When Li$_{4}$Sr$_{3}$Ge$_{2}$N$_{6}$ [C2/m] (600 K) is calculated with r2SCAN, the frequency below which heat is carried in 100 nm grains (50%) is 80 cm-1 and the frequency below which heat is carried in 100 nm grains (90%) is 404 cm-1.
When Ba2(CN2)Cl2 [C2/m] (at 300 K) is calculated with r2SCAN+rVV10, the frequency below which heat is carried in 100 nm grains (50%) is 53 cm-1 and the frequency below which heat is carried in 100 nm grains (90%) is 112 cm-1.
When beta-NaAlO$_{2}$ (600 K) is calculated with r2SCAN, the frequency below which heat is carried in 100 nm grains (50%) is 89 cm-1 and the frequency below which heat is carried in 100 nm grains (90%) is 336 cm-1.
When GaRuSbO$_{6}$ [P4$_{2}$nm] (600 K) is calculated with r2SCAN, the frequency below which heat is carried in 100 nm grains (50%) is 121 cm-1 and the frequency below which heat is carried in 100 nm grains (90%) is 259 cm-1.
We ran r2SCAN+rVV10 on YMnInSe$_{3}$ [P2$_{1}$/m] (300 K) and found that its frequency below which heat is carried in 100 nm grains (50%) is 43 cm-1 and its frequency below which heat is carried in 100 nm grains (90%) is 161 cm-1.
When GaSnO(BO$_{3}$) [Pnma] (300 K) is calculated with r2SCAN, the frequency below which heat is carried in 100 nm grains (50%) is 66 cm-1 and the frequency below which heat is carried in 100 nm grains (90%) is 246 cm-1.
We ran r2SCAN on hexagonal Lu$_{2}$O$_{3}$ (300 K) and found that its frequency below which heat is carried in 100 nm grains (50%) is 89 cm-1 and its frequency below which heat is carried in 100 nm grains (90%) is 405 cm-1.
When MgInCrO$_{4}$ [P4$_{1}$22] (600 K) is calculated with r2SCAN+U, the frequency below which heat is carried in 100 nm grains (50%) is 91 cm-1 and the frequency below which heat is carried in 100 nm grains (90%) is 254 cm-1.
When ThRhSb [F-43m] (300 K) is calculated with r2SCAN+rVV10, the frequency below which heat is carried in 100 nm grains (50%) is 74 cm-1 and the frequency below which heat is carried in 100 nm grains (90%) is 120 cm-1.
We ran r2SCAN+U on MgCoCr4O8 [I-4m2] (at 300 K) and found that its frequency below which heat is carried in 100 nm grains (50%) is 123 cm-1 and its frequency below which heat is carried in 100 nm grains (90%) is 275 cm-1.
We ran r2SCAN on antifluorite Ca$_{2}$Si (300 K) and found that its frequency below which heat is carried in 100 nm grains (50%) is 106 cm-1 and its frequency below which heat is carried in 100 nm grains (90%) is 179 cm-1.
When Ba$_{4}$In$_{2}$Te$_{2}$Se$_{5}$ [P4/mbm] (300 K) is calculated with r2SCAN+rVV10, the frequency below which heat is carried in 100 nm grains (50%) is 34 cm-1 and the frequency below which heat is carried in 100 nm grains (90%) is 81 cm-1.
When SrAgP [P63/mmc] (at 600 K) is calculated with r2SCAN, the frequency below which heat is carried in 100 nm grains (50%) is 71 cm-1 and the frequency below which heat is carried in 100 nm grains (90%) is 140 cm-1.
We ran r2SCAN on double perovskite Sr$_{2}$TmRuO$_{6}$ (600 K) and found that its frequency below which heat is carried in 100 nm grains (50%) is 68 cm-1 and its frequency below which heat is carried in 100 nm grains (90%) is 217 cm-1.
We ran r2SCAN on GaNbO$_{4}$ [P2/c] (300 K) and found that its frequency below which heat is carried in 100 nm grains (50%) is 113 cm-1 and its frequency below which heat is carried in 100 nm grains (90%) is 321 cm-1.
We ran r2SCAN+U on Ni5O6 [C2/m] (at 600 K) and found that its frequency below which heat is carried in 100 nm grains (50%) is 105 cm-1 and its frequency below which heat is carried in 100 nm grains (90%) is 246 cm-1.